DFT results

Formula  Space group  Case  Functional  Remark  Calculated band gap [eV]  experiment
CuAgCl2  P4/mmm  -  LDA+SOC  doubtful: the gap is so narrow that the bands may be crossed or inverted  0.04  -
antimonic oxide  No. 14  +1.6% (100) biaxial strain, out-of-plane dimension fixed  PBEsol  doubtful: this method may have relaxed the cell to another structure than the given one  0.33  Sb2O5 (phase not stated): band gap = 3.0 eV (anodic passive film on the metal)
Hf3 O8 Zr1  No. 38  +1.5% (001) biaxial strain, out-of-plane dimension fixed  GLLB-SC  doubtful: the result may have an error that comes from the set-up or the analysis  7.19  -
wurtzite zinc monosulfide  No. 186  -  GW (G0W0 from PBE)  -  3.21  band gap = 3.91 eV (2H, 2 K, gap at Gamma)
In2 S1 Se1  No. 187  at a pressure of 1 GPa  PBE0@PBE  -  1.77  -
HTaO3  R-3  -  HSE06@PBE  -  4.42  HTaO3 (phase not stated): optical gap = 4.7 eV (powder, described as N-doped, UV-vis diffuse reflectance)
zinc-blende CdS  F-43m  -  HSE06@PBE  -  2.04  band gap = 2.4 eV (zincblende, 300 K, direct)
Al1 As1 In2 Sb2  No. 156  -1.2% (0001) biaxial strain  PBEsol  -  0.00  -
FeNiGe  P63/mmc  -  TPSS  -  0.00  -
LiLaBi2  P4/nmm  +0.75% uniaxial strain along [110]  PBEsol  -  0.00  -
Mg1 O2 Zn1  No. 31  -  HSE06@PBE  -  3.41  Mg0.5Zn0.5O (alloy): band gap = 4.5 eV (film, metastable solid solution)
perovskite thallium manganese trifluoride  -  -  r2SCANh  -  3.90  -